With r²SCAN, we obtain for CrPt2Cu (space group I4/mmm) a DOS at E_F of 0.38 per eV per atom. With r²SCAN, we obtain for Rh5Zn4Ge (space group P4/mmm) a DOS at E_F of 0.33 per eV per atom. With r²SCAN, we obtain for Zr3C2 (space group Fddd) a DOS at E_F of 0.29 per eV per atom. Calculations on Au2PoS (space group Cm) with r2SCAN+rVV10 yield a DOS at E_F of 0.14 per eV per atom. Calculations on BaFe2Al9 (space group P6/mmm) with r²SCAN yield a DOS at E_F of 0.46 per eV per atom. Calculations on SrCa2SnN (space group P4/mmm) with r2SCAN+rVV10 yield a DOS at E_F of 0.60 per eV per atom. Calculations on Ni3RuSi2 (space group Pmc21) with r²SCAN yield a DOS at E_F of 0.35 per eV per atom. With r²SCAN, we obtain for BaAu2GaGe (space group P4/nmm) a DOS at E_F of 0.45 per eV per atom.